First-principles data

Calculations on C$_{4}$H$_{12}$Br$_{6}$O$_{4}$Ta$_{2}$ [P$\bar{1}$] (at 1.5 GPa) with TASK yield a theoretical band gap of 3.3 eV. Calculations on Mo8Pd [I4/mmm] with DFT-PBEsol yield a theoretical band gap of 0.0 eV. Calculations on Fe$_{8}$Co$_{4}$GaGe$_{3}$ [P$\bar{4}$3m] with r2SCAN-L yield a theoretical band gap of 0.0 eV. With WC, we obtain for RhFe7 [Fm-3m] a theoretical band gap of 0.0 eV.